DFT results

At the PBEsol level, the band of the O-H stretch of hydrogen-bonded OH bonded to Si (the higher in wavenumber of 2 such; one mode per cell) at the reacting site after the step O-H* + Mo(NtBu)2(NMe2)2 → O-Mo(NtBu)2(NMe2)* + HNMe2 on α-cristobalite SiO2(101) slab bearing 4.9 single silanols (≡Si-OH) per square nanometer of surface (simulation cell of 1.6 nm²) (remark: such values missed their lab check in r2SCAN+rVV10; the product may have lower forms) shows a vibrational frequency in the harmonic approximation of 3353 cm^-1.
According to LAK on r2SCAN geometries, an O atom (bonded to 2 In, 1 Ga and 1 Zn; 3.83 Å from the defect) at an O vacancy holding one H (charge -1; as H on metal; the missing O was bonded to 2 In and 1 Ga; nearest metals Ga at 1.8 Å, In at 2.2 Å, In at 2.5 Å, Ga at 3.2 Å and In at 3.5 Å) in reduced-density amorphous InGaZnO4 (ρ = 5.24 g cm⁻³) (remark: such values missed their lab check; a learned potential made the glass; metals trap two of the electrons, and in HSE06 such forms are almost never as stable as charge +1; includes a lasting rearrangement of the glass) has a C_Q(¹⁷O) of -2.58 MHz.